When Ti2Rh5Cu2Al5 (space group P4mm) is calculated with PBEsol (remark: doubtful), the maximum site-projected spin moment is 0.113 Bohr magnetons.

When Pt3S2Se4 (space group #12) (-2.4% (001) biaxial strain) is calculated with PBE+D3(BJ), the E_strained − E_unstrained is 13.61 meV/atom and the average in-plane stress (tensile positive) is -4.740 GPa.